formula	case	functional	remark	result
reaction Ru(PhEt)(chd)* → Ru(PhEt)* + chd* on Ru(0001) precovered with 7.5 NH per nm²	1.59 nm² cell, PhEt: ethylbenzene, chd: 1,3-cyclohexadiene	harmonic transition-state theory on r²SCAN+rVV10//rev-vdW-DF2	the same calculation in rev-vdW-DF2 missed its lab check on clean surfaces' barriers; DFT didn't follow the whole path; may be too fast, as any rise to the separated fragments isn't counted	decadic logarithm of the forward rate coefficient in s⁻¹ at 200 °C -9.3; decadic logarithm of the forward rate coefficient in s⁻¹ at 300 °C -5.4; decadic logarithm of the forward rate coefficient in s⁻¹ at 400 °C -2.7; log10 γ (reaction probability per gas-phase collision with the surface, no blocking by the layer, 300 °C) -13.4
single Sb adatom on a freestanding 1T-HfS2 monolayer	-	DFT-HSE06	such values missed their lab check	(+2/+1) charge transition level above the VBM 0.84 eV; (+2/+1) charge transition level below the CBM 1.34 eV; charge-state transition energy E(+2/+1) on the absolute vacuum scale -6.21 eV; (+1/0) charge transition level above the VBM 1.58 eV; (+1/0) charge transition level below the CBM 0.60 eV; charge-state transition energy E(+1/0) on the absolute vacuum scale -5.48 eV
MeOH adsorbed on bare monoclinic HfO2(001)	coverage 0.95 per nm², reacted: split into CH3O (on Hf) and H (on O), 1 O-H bond opened	r²SCAN+rVV10	the surface is metastable, as it has a lower form; other products may be lower	adsorption energy of the reacted state relative to the gas-phase molecule (negative if exothermic) -2.82 eV
wurtzite Al0.75Sc0.25N with Mg on 6.25% of the cation sites and compensating vacancies on 2.08% of the N sites	0 GPa, Al33Sc12Mg3N47 quasirandom supercell, single configuration, one polar domain	DFT-HSE06	not checked against measurements	stress-form piezoelectric constant (e33) 2.42 C/m2; stress-form piezoelectric constant (e31) -0.68 C/m2; stress-form piezoelectric constant (e15) -0.26 C/m2; piezoelectric stress constant e31,f of a clamped thin film -2.03 C/m2
HfCp2Me2 adsorbed on bare α-MoO3(010)	adsorbed as the whole molecule, 0.77 per square nanometre	r²SCAN+rVV10	partly dissociated, with a bond stretched by over 18%; the gap nearly closes, so it's sensitive to the cell and method; at best metastable, as a reacted form is lower in r2SCAN+rVV10	shortest adsorbate–surface Hf–O distance 2.19 Å; shortest adsorbate–surface C–O distance 1.45 Å; largest Hf-C bond length change upon adsorption 0.523 Å; largest C-H bond length change upon adsorption -0.011 Å
AbC/AcB structure of antiparallel (AP) bilayer ZrSe2	compressive normal stress of 4 GPa across the layers, letters run bottom to top, capital letters denote anions	r²SCAN+rVV10	not checked against measurements	perpendicular distance between facing atomic planes of neighbouring layers 2.779 Å; change in electrostatic potential from the bottom vacuum to the top vacuum 79.3 mV; interlayer shear frequency ωS in the rigid-layer model 22.1 cm^-1; out-of-plane rigid-layer mode frequency 52.4 cm^-1; average electrostatic potential at the top-layer atoms relative to the bottom-layer atoms 62.0 mV; interlayer electron transfer (bottom to top) -1.94 ×10¹² cm⁻²
amorphous InGaZnO_x (In/Ga/Zn molar ratio 3/1/2)	In atom (bonded to 5 O; 3.91 Å from the defect) at interstitial H (charge +1; as a hydroxyl; nearest metals Zn at 2.5 Å, In at 2.5 Å, Zn at 2.7 Å, In at 2.8 Å and Ga at 3.5 Å)	DFT-r2SCAN	such values missed their lab check, which had only other elements; a learned potential made the glass; includes a lasting rearrangement of the glass	¹¹⁵In NMR quadrupolar coupling parameter C_Q 163 MHz; electric-field-gradient (EFG) asymmetry η 0.37
amorphous InGaZnO_x (In/Ga/Zn molar ratio 5/1/6)	O atom (bonded to 1 In and 3 Zn; 3.06 Å from the defect) at interstitial H (charge +1; as a hydroxyl; nearest metals Zn at 2.2 Å, Zn at 2.3 Å, Zn at 2.4 Å, In at 2.8 Å and In at 2.9 Å)	LAK on r²SCAN geometries	such values missed their lab check; a learned potential made the glass; the sign means little, as η is near 1	¹⁷O QCC (C_Q) 2.08 MHz
Ir(111), with a quarter layer of O in fcc hollows (2×2)	N atom (bonded to H, N and C; donating an H bond to O) of intact adsorbed benzotriazole, coverage 0.98 per nm²	RPBE ΔSCF on r²SCAN+rVV10 geometries	its lab check passed, but had no case like this	binding energy Eb of the nitrogen 1s level with respect to the Fermi energy after calibration to one experimental line 400.39 eV
polar Pca2₁ phase of HfO2 with 6.25 cat.% Y and compensating vacancies on 1.56% of O sites	(111) film, -3% epitaxial strain, one Hf30Y2O63 SQS supercell	DFT-PBEsol	not checked against measurements	unit-cell parameter a 5.169 Å; lattice parameter b 4.984 Å; lattice constant c 5.039 Å
Al3 cluster on Ta(110)	lowest-energy structure found, unreacted with the surface	r²SCAN+rVV10	this method missed its lab check	average adatom–adatom binding energy per atom of the cluster, isolated-adatom reference (positive = attractive) 0.24 eV; binding energy of one atom to the rest of the adsorbed cluster, relative to an isolated adatom (positive if bound) 0.38 eV; energy per metal atom referenced to the bulk phase of the metal -0.47 eV; E_bind per atom, free-atom reference (positive = stable) 4.21 eV
the gas-phase silylation Nb((CH3)3CN)(N(CH3)2)3 + Si2H6 → Nb((CH3)3CN)(N(CH3)2)2(SiH3) + SiH3N(CH3)2	-	ωB97M-V//ωB97X-D3(BJ)	not checked against measurements	Δ‡H at 298 K (singlet PES, referenced to separated reactants) 46.1 kJ mol⁻¹